We ran PBE+D3(BJ) on cubic strontium hydride fluoride (No. 216) and found that its energy of mixing ΔE_mix (reference states: SrF2 and SrH2, both in space group Fm-3m) is 4.300 meV/atom.